SevenNet-0 (machine-learned potential) run on orthorhombic Nb3VO8 (space group Cmmm), -3% strain applied along the [010] axis (remark: not the ground state) finished: average volume per atom = 12.0 Å3/atom